* Ba24(BO3)8P7F (Cm): r2SCAN meta-GGA compression modulus 46 GPa
* Al2HfO5 (P2/m): r2SCAN meta-GGA compression modulus 181 GPa
* OsBeSi (Fdd2): r2SCAN meta-GGA compression modulus 256 GPa
* RuTaO5 (P2_1/c): r2SCAN meta-GGA compression modulus 149 GPa